Simulation summary

A substitutional Co impurity at the Pd site in ZrTi$_2$PdSi$_4$ in Pm (1 of 4 replaced) was studied in PET-OMat-S (machine-learned potential), where its substitution energy equals 0.2 eV.
Within LDA, a substitutional Al impurity at the Zn site in zinc-blende ZnSe (1 of 16 replaced) (remark: doubtful: it includes the strain energy of another functional's geometry) is found to have a substitution energy of 1.0 eV.
Within r2SCAN, a substitutional N impurity at the O site (next to 2 Mg) in MgSn$_4$GeO$_6$ in Pmm2 (1 of 12 replaced) (remark: doubtful: it includes the strain energy of another functional's geometry) is found to have a substitution energy of 4.1 eV.
A substitutional Rb impurity at the Cs site in CsHg$_2$ in Fd$\bar{3}$m (1 of 8 replaced) was studied in optB88-vdW (remark: doubtful: it includes the strain energy of another functional's geometry), where its substitution energy equals 0.0 eV.
Within LDA, P substituting for Se (next to 1 Hg and 3 Mg) in MgHgSe2 in R3m (1 in 14) (remark: doubtful: it includes the strain energy of another functional's geometry) is found to have a substitution energy of 2.2 eV.
Within PBEsol, a substitutional Fe impurity at the Ti site in TiMoN$_2$ in P6$_3$/mmc (1 of 8 replaced) is found to have a substitution energy of 2.5 eV.
A substitutional Zn impurity at the Al site in B2 AlRh in Pm$\bar{3}$m (1 of 16 replaced) was studied in PBE, where its substitution energy equals 0.8 eV.
As substituting for Se in ThOSe in P4/nmm (1 in 8) was studied in r2SCAN, where its substitution energy equals 2.6 eV.
Au substituting for Cu in CaCuP in P63/mmc (1 in 8) was studied in r2SCAN+SOC (remark: doubtful: it includes the strain energy of another functional's geometry), where its substitution energy equals 0.0 eV.
A substitutional Ge impurity at the P site (site 2 of 3) in In$_5$AlP$_4$As$_2$ in Cm (1 of 12 replaced) was studied in PBEsol (remark: doubtful), where its substitution energy equals 1.5 eV.
Within PBEsol, a substitutional Sb impurity at the Si site (next to 2 Co and 2 Ni) in CoNi$_2$Si$_6$ in Immm (1 of 24 replaced) is found to have a substitution energy of 2.1 eV.
A substitutional As impurity at the C site (site 1 of 6) in TaSiC$_2$ in P3m1 (1 of 24 replaced) was studied in MACE-MPA-0 (machine-learned potential), where its substitution energy equals 1.4 eV.
Sb substituting for Zn in CaZn2As2 in P-3m1 (1 in 12) was studied in PBE, where its substitution energy equals 2.5 eV.
P substituting for N (site 2 of 2) in Hf5C2N3 in C2/m (1 in 9) was studied in r2SCAN, where its substitution energy equals 2.9 eV.
Within PET-OMat-S (machine-learned potential), a substitutional vanadium impurity at the Ta site (site 1 of 3) in Zr$_2$Ta$_5$C$_7$ in P$\bar{1}$ (1 of 10 replaced) is found to have a substitution energy of 0.8 eV.
Ge substituting for Al in AlN in F-43m (1 in 27) was studied in PET-OMat-S (machine-learned potential), where its substitution energy equals 2.5 eV.